Computed values

Formula  System  Theory  Remark  Segregation energy relative to a substitutional site in bulk RuAl (negative = favorable segregation) [eV]
Si substituting for Ru at the Σ7 (321)[-111] symmetric tilt grain boundary in CsCl-type RuAl  substituting for Ru 1.4 Å from the boundary plane, one solute atom per 1.00 nm²  DFT-r2SCAN  not checked against measurements  -1.03